Computed values

AlIn2GaAs2Sb2 (space group Pmm2) | GGA-PBEsol | max. Γ phonon freq. (computed cell) 316.7 cm⁻¹ | alloy formation enthalpy from the Pmm2 parent compounds In3GaAs2Sb2 and Al3GaAs2Sb2 5.374 meV atom⁻¹
Ge4 Si1 Sn1 (space group P1) | GGA-PBEsol | unit-cell parameter a 6.677 Å | unit-cell parameter b 7.052 Å | c 7.056 Å
ordered PtS0.5Se1.5 (space group Pm), substitutional Sb impurity at the Pt site (next to 2 S and 4 Se), 25% Sb-doped | r2SCAN+D3(BJ) | DOS within ~0.4 eV of E_F 0.347 states/eV per atom
copper, (0001) thin film, film thickness ~10 Å | GGA-PBEsol | electron work function 4.94 eV
C2 Hf1 Ta1 (space group R-3m), substitutional Cl impurity at the C site, 7.14% Cl-doped | DFT-LDA | unit-cell parameter a 3.208 Å | c 15.76 Å | avg. dopant–NN distance (6 neighbors) 2.486 Å | relative change in volume per atom 3.149 %
Mn1 Ta1 (100) surface (space group Cmmm), 11.1 Å slab | DFT-LDA | total magnetic moment per atom 0.66 Bohr magnetons per atom
CrB-type strontium monosilicide (100) surface (space group Cmcm), 9.6 Å slab | GGA-PBE | DOS within ~0.2 eV of E_F 0.632 states/eV per atom
C1 Ga2 S1 (space group R3m), neutral Ga-site vacancy (4-fold site), 28-atom cell, chemical potentials of the pure elements | DFT-LDA | E_form 3.28 eV
Ni2 Pt1 Si6 (11-20) surface (space group P-3m1), 3.9 Å slab | r²SCAN (remark: doubtful: it includes the strain energy of another functional's geometry) | surface energy 1.30 J m-2
Co1 Rh1 (space group P-6m2), substitutional Ni impurity at the Co site, 1 out of 18 | GGA-PBEsol | DOS within ~0.4 eV of E_F 1.232 states/eV per atom | spin polarisation near the Fermi level -8.17 % | total spin magnetic moment of the cell 41.72 μB | largest atomic spin magnetic moment 1.905 μB
Ag1 Mg1 Ti1 Tl1 (110) surface (space group F-43m), 7.2 Å slab | GGA-PBE (remark: doubtful) | total density of states (TDOS) at E_F 0.760 states/eV per atom
Cd3 Hg1 S3 Se1 (space group P3m1), neutral Cd-site vacancy (next to 4 S), supercell size: 32 atoms | GGA-PBEsol (remark: doubtful: the moment doesn't fit the electron count, so bands are partly filled on this k-mesh) | total spin magnetic moment of the cell 0.544 μB | largest atomic spin magnetic moment 0.061 μB
Hf3ZrSi4Se4 (space group I4mm) | GGA-PBEsol | alloy formation enthalpy from the P4/nmm parent compounds ZrSiSe and HfSiSe 0.152 meV atom⁻¹
C (space group Fd-3m) | r²SCAN | bulk modulus B 451 GPa [expt.: bulk modulus = 446 GPa (diamond)]
Al2TaNbO8 (space group Pnc2), neutral Al-on-Nb antisite, 48-atom cell, from the pure elements | r2SCAN+D3(BJ) (remark: doubtful: it includes the strain energy of another functional's geometry) | E_form 4.75 eV
molybdenum mononitride (space group P6_3/mmc) | MS2 | DOS within ~0.4 eV of E_F 0.380 states/eV per atom
As3 Hf2 Ni8 P1 (space group Amm2) | r²SCAN | heat of formation -0.59 eV/atom
Br3 Ga1 La3 (space group Pm-3m), substitutional Cl impurity at the Br site, 1 out of 12 | GGA-PBE | unit-cell parameter a 6.130 Å | avg. dopant–NN distance (4 neighbors) 3.005 Å | relative change in volume per atom -0.654 %
lanthanum lutetium oxide (11-20) surface (space group P3m1), 5.6 Å slab | revPBE (remark: doubtful: it includes the strain energy of another functional's geometry) | surface energy 1.10 J m-2
Bi1 Sb1 Se1 Te2 (space group R3m), two-dimensional (2D) nanosheet, 1L nanosheet | LAK | harmonic mean of the directional hole effective masses 0.296 m₀
S6 Sc1 Ta1 (space group Pm) | optB88-vdW | volume 19.7 Å^3/atom
ordered Si0.5Ge0.5 (11-20) surface (space group R-3m), H-terminated 7.9 Å slab | GGA-PBE | ionization energy 4.64 eV
dicalcium nitride (space group R-3m) | GGA-PBEsol | DOS within ~0.4 eV of E_F 0.307 states/eV per atom
F1 P1 Pb2 (11-20) surface (space group R-3m), 6.2 Å slab | GGA-PBE | calculated energy gap 0.00 eV